Calculated properties

| Compound | Symmetry | System | Theory | Result |
|---|---|---|---|---|
| hafnium beryllium silicide HfBeSi | P63/mmc | - | r2SCAN | imaginary part of the dielectric constant due to interband transitions at 0.5 eV 63; imaginary part of the dielectric constant due to interband transitions at 0.75 eV 43; imaginary part of the dielectric constant due to interband transitions at 1 eV 32; imaginary part of the dielectric constant due to interband transitions at 1.25 eV 26; imaginary part of the dielectric constant due to interband transitions at 1.5 eV 23; imaginary part of the dielectric constant due to interband transitions at 2 eV 20 |
| potassium sodium vanadium chloride K3Na3VCl8 | R-3m | - | r2SCAN+U+rVV10 shifted to the HSE06 gap | refractive index at 589 nm (E ⊥ c) 1.60; refractive index at 589 nm for light polarized along c 1.61 |
| La2Pd5Sn2 intermetallic | P4/mmm | 119Sn Mössbauer parameters | r2SCAN | δ(Sn) relative to CaSnO3 or SnO2 1.59 mm/s; nuclear quadrupole splitting of Sn -1.05 mm/s; zz component of the Sn electric-field-gradient tensor in its principal axis system 12.7 ×10²¹ V/m²; quadrupole asymmetry parameter for tin 0.00 |
| alpha-CrPO4 | - | - | r2SCAN+U | magnetization M 0.00 μB/atom |
| NaSmSiO4 | Pnma | - | r2SCAN | formation energy -3.17 eV/atom |
| La2Pd4AuZn3 intermetallic | P-4m2 | - | r2SCAN | abs. cross section per particle volume (small sphere in water, 400–700 nm) 21 μm²/μm³; abs. cross section per particle volume (small sphere in water, 700–1350 nm) 5.2 μm²/μm³ |
| europium niobium vanadium oxide EuNb2V2O11 | R-3m | - | r2SCAN+U | average europium spin moment with its induced spin polarisation included 6.99 μB |
| Tl2PbTcBr8 | P2/m | - | r2SCAN+rVV10 | energy above the hull (EAH) 107 meV per atom; atomisation energy per atom 2.96 eV/atom; mass per unit volume 5.45 g cm⁻³; energy of formation including the spin-orbit interaction -0.716 eV/atom |
| barium palladium bismuth telluride Ba2Pd6BiTe | C2/m | - | r2SCAN+rVV10 | minimum Pd–Te interatomic distance 2.62 angstrom; minimum Pd–Bi interatomic distance 2.67 angstrom; minimum Ba–Pd interatomic distance 3.31 angstrom |
| Ir2Zn3Ga intermetallic | C2/c | - | r2SCAN | imaginary part of the dielectric constant due to interband transitions at 0.5 eV 84; imaginary part of the dielectric constant due to interband transitions at 0.75 eV 40; imaginary part of the dielectric constant due to interband transitions at 1 eV 26; imaginary part of the dielectric constant due to interband transitions at 1.25 eV 18; imaginary part of the dielectric constant due to interband transitions at 1.5 eV 16; imaginary part of the dielectric constant due to interband transitions at 2 eV 11 |
| LaAg2SbSe4 | Imma | 121Sb Mössbauer spectrum | r2SCAN+rVV10 | Sb IS vs. InSb -7.60 mm/s; Sb quadrupole coupling constant 0.75 mm/s; zz component of the Sb electric-field-gradient tensor in its principal axis system -1.70 ×10²¹ V/m²; quadrupole asymmetry parameter for antimony 0.13 |
| Co3Zn4 | I4/mmm | - | r2SCAN | spectral extent of optical hyperbolicity 0.00 eV; mean imaginary part of the interband dielectric function from 800 to 2500 nm 33 |
| magnesium hafnium niobium nitride Mg2HfNbN4 | P2/m | - | r2SCAN | imaginary part of the dielectric constant due to interband transitions at 0.5 eV 1.3; imaginary part of the dielectric constant due to interband transitions at 0.75 eV 0.45; imaginary part of the dielectric constant due to interband transitions at 1 eV 0.32; imaginary part of the dielectric constant due to interband transitions at 1.25 eV 0.30; imaginary part of the dielectric constant due to interband transitions at 1.5 eV 2.0; imaginary part of the dielectric constant due to interband transitions at 2 eV 0.31 |
| magnesium iron titanium oxide MgFeTiO4 | P41 | - | r2SCAN+U | magnetization M 0.00 μB/atom |
| MgZrZn intermetallic | I4mm | - | r2SCAN | electronic DOS at the Fermi energy 0.53 per eV per atom |
| SrCdOS | P63mc | - | r2SCAN | minimum Cd–O interatomic distance 2.12 angstrom; minimum Sr–O interatomic distance 2.45 angstrom; minimum Cd–S interatomic distance 2.57 angstrom |
| strontium cerium thorium nitride Sr3Ce2ThN6 | C2/m | - | r2SCAN shifted to the HSE06 gap | computed energy difference ΔE (absorption onset minus band gap) 0.06 eV; direct absorption onset at α = 10 μm⁻¹ 2.38 eV; α at 589 nm (direct transitions only) 1.6 per μm; ideal solar cell efficiency for a 0.5 μm thick absorber with direct absorption only 20.2 % |
| barium strontium bismuth selenide Ba2Sr2Bi2Se | I4/mmm | - | r2SCAN+rVV10 | bulk elastic modulus 31 GPa |
| YScIn2O6 | R3 | - | r2SCAN + spin-orbit coupling | electronic band gap at the r2SCAN+SOC level 3.37 eV |
| barium terbium cobalt oxide Ba2Tb2Co4O11 | P2 | - | r2SCAN+U | shear modulus 74.8 GPa; elastic modulus (E) 193 GPa; Poisson's ratio (μ) 0.29; mass per unit volume 7.32 g cm⁻³; B 152 GPa; universal anisotropy index (5G_V/G_R + K_V/K_R − 6) 0.32 |
| CaRhAg | Imma | - | r2SCAN | bare Drude plasma energy 3.80 eV; lowest of the three principal unscreened plasma energies 3.11 eV; lowest plasmon frequency 8.35 eV; plasmonic FOM (−Re ε/Im ε) at 633 nm 0.18; solar absorptivity of the opaque material 39 %; T_vis of a 10 nm film 26 % |
| silver magnesium chromium chloride AgMgCrCl6 | P-31c | - | r2SCAN+U | zz component of the Ag electric-field-gradient tensor in its principal axis system -1.65 ×10²¹ V/m²; quadrupole asymmetry parameter for silver 0.00; zz component of the Mg electric-field-gradient tensor in its principal axis system 0.24 ×10²¹ V/m²; quadrupole asymmetry parameter for magnesium 0.00; magnitude of e²qQ/h at the Mg site 1.17 MHz; max. NQR freq. (Mg) 0.351 MHz |
| strontium bismuth iron oxide SrBiFeO4 | P21/m | - | r2SCAN+U | separation of the two highest valence bands in the VBM spin channel 0.00 eV |
| vanadium silicide VSi2 | I4/mmm | - | r2SCAN | V 3d partial density of states at the Fermi level per eV per V atom 0.84; Si 3p partial density of states at the Fermi level per eV per Si atom 0.11 |
| C7H7CuINO | P212121 | - | r2SCAN+rVV10 | occupation n_2p per N atom 3.2; centroid of the occupied N 2p PDOS (E_VBM = 0) -5.91 eV; occupation n_1s per H atom 0.6; centroid of the occupied H 1s PDOS (E_VBM = 0) -6.97 eV; occupation n_3d per Cu atom 9.8; centroid of the occupied Cu 3d PDOS (E_VBM = 0) -1.56 eV |
| SrCuNb2O6F | I-4m2 | - | HSE06 | computed band gap 1.33 eV |
| SrHg2O2Cl2 | P21/c | - | r2SCAN | mean atoms-in-molecules (AIM) charge on Sr 1.66 e; mean atoms-in-molecules (AIM) charge on Hg 0.95 e; mean atoms-in-molecules (AIM) charge on O -1.04 e; mean atoms-in-molecules (AIM) charge on Cl -0.75 e |
| Y3MnGa3 | C2/m | - | r2SCAN | saturation magnetization 0.21 T; spin polarization ratio at the Fermi level -6 % |
| TiPd2Au2 intermetallic | P21/m | - | r2SCAN | imaginary part of the dielectric constant due to interband transitions at 0.5 eV 76; imaginary part of the dielectric constant due to interband transitions at 0.75 eV 43; imaginary part of the dielectric constant due to interband transitions at 1 eV 26; imaginary part of the dielectric constant due to interband transitions at 1.25 eV 27; imaginary part of the dielectric constant due to interband transitions at 1.5 eV 27; imaginary part of the dielectric constant due to interband transitions at 2 eV 26 |
| HfNi15Zn4 | P4/mmm | - | r2SCAN | local magnetic moment on Hf -0.06 μB |
| Ba3Pt2Ga9 intermetallic | Immm | - | r2SCAN | V/N 22.8 Å^3/atom |
| silver scandium sulfide AgScS2 | P3m1 | - | HSE06 | computed minimum vertical gap between the valence and conduction bands 3.08 eV; computed band-gap energy (incl. SOC) 2.54 eV |